DFT results

With r2SCAN+rVV10//rev-vdW-DF2, we obtain for the reaction cymene* + O* → cyclo[C(C(CH3)2)CHCHC(CH3)CHCH]* + OH* on Ru(10-11) (cymene: p-cymene) (remark: not checked against measurements) a reaction energy relative to isolated adsorbed species, without coadsorbate interactions of -0.03 eV.
With PBE0-D3(BJ) on r2SCAN+rVV10 geometries, we obtain for the reaction Si-O + H2 → Si-H + H-O of one molecule with one Si-O bond in SiO$_2$ glass (at one 1.64 Å bond picked for a low product, with the attacked Si bonded to 4 O, and the leaving O to 2 Si at an angle of 157° to the bond) (remark: the same calculation in r2SCAN+rVV10 missed its lab check on reaction energies; a learned potential made the glass) a reaction energy ΔE referenced to the isolated molecule and the bare glass, negative if favorable of 0.16 eV.
With optB88-vdW//rev-vdW-DF2, we obtain for the reaction CH2C(O)CHC(CH2)O* → CH2C(O)CHC(CH)O* + H* on Rh(111) precovered with 4.0 N per nm² (1.01 nm² cell) (remark: not checked against measurements) a reaction energy relative to isolated adsorbed species, without coadsorbate interactions of 0.97 eV.
With r2SCAN+rVV10//rev-vdW-DF2, we obtain for the carbon-depositing step CCHCHCC* → CHCHCC* + C* on the (111) face of molybdenum (remark: not checked against measurements) a reaction energy relative to isolated adsorbed species, without coadsorbate interactions of 0.02 eV.
Calculations on the reaction Ir(MeCp)(chd)* + H* → Ir(chd)* + MeCpH* on Ir(211) (MeCpH: 1-methylcyclopentadiene, chd: 1,3-cyclohexadiene) with optB88-vdW//rev-vdW-DF2 (remark: this method puts whole depositions too far uphill) yield a reaction energy relative to isolated adsorbed species, without coadsorbate interactions of -1.16 eV.
Calculations on the N-transfer step from adsorbed CH$_3$C(CH$_2$)(CH$_3$)N to the W(110) surface, CH$_3$C(CH$_2$)(CH$_3$)N* → CH$_3$C(CH$_2$)CH$_3$* + N* with RPBE//rev-vdW-DF2 (remark: not checked against measurements) yield a reaction energy relative to isolated adsorbed species, without coadsorbate interactions of -0.45 eV.